First-principles data

Formula  Space group  Functional  Mean electron mass [m_e]
indium gallium phosphide InGa5P6  P3m1  PBEsol  0.18